A (010)-oriented surface of orthorhombic MnCoGe (7.4 Å thick) was studied in hybrid DFT (HSE06) (remark: doubtful: it includes the strain energy of another functional's geometry), where its γ_surf equals 1.17 J m-2.
Si4AsN3O2 (space group P1) was studied in hybrid DFT (HSE06), where its E_onset (α = 10 μm⁻¹) equals 5.187 eV, its reflectance (589 nm) equals 11.66 %, its refractive index at a wavelength of 589 nm equals 2.037, its extinction coefficient at 589 nm equals 0.000, its refractive index at a wavelength of 193 nm equals 2.616 and its extinction coefficient at 193 nm equals 0.568.
Within DFT (PBEsol), CdZn2Te3 (space group Cmc21) (remark: without LO-TO splitting) is found to have a highest-frequency Γ mode without LO–TO splitting of 183 cm^-1.
Within r²SCAN+rVV10, Cu_Ni in Mg2NiO4 (space group Imma) (1-in-4 replacement) is found to have an energy of substitution of 1.85 eV.
Within GAM, the (110) surface of Mg3ScNi4 (space group P4/mmm) (6.5 Å film) is found to have a DOS near EF (about ±0.2 eV) of 0.612 states/eV per atom.
A (010)-oriented surface of Y2ScAu (space group Imm2) (7.6 Å thick) was studied in DFT (PBEsol), where its γ_surf equals 1.08 J m-2.
La3CeCo2Ni2N2 (space group Fmmm) was studied in DFT (r2SCAN) (remark: doubtful), where its E_form equals -0.57 eV/atom.
Within hybrid DFT (HSE06), PdPS (space group P213) is found to have a DOS near EF (about ±0.4 eV) of 0.351 states/eV per atom.
Nb substituting for Zr (next to 6 P) in Zr4P3S (space group R-3m) (1 in 16) was studied in hybrid DFT (HSE06) (remark: doubtful: the cells may differ in a second way, such as a distortion that only some of them made, so their differences needn't come from the stated change), where its DOS near EF (about ±0.4 eV) equals 0.317 states/eV per atom.
Within PET-MAD-S 1.6+D3(BJ) (machine-learned potential), Fr4HfTe4 (space group I-42m) is found to have a volume per atom of 51.2 Å³/atom.
A (110)-oriented surface of Y8RuCu2 (space group C2/m) (9.6 Å thick) was studied in DFT (r2SCAN), where its vacuum work function equals 2.97 eV.
A 2D sheet of SnInSbTe4 (space group R3m) (number of layers: 1) was studied in mBEEF (remark: doubtful), where its valence band maximum below the vacuum level equals 5.51 eV.